Calculated properties

Os6Ir (Pnma) by DFT (r2SCAN) → net magnetic moment 0.00 μB/atom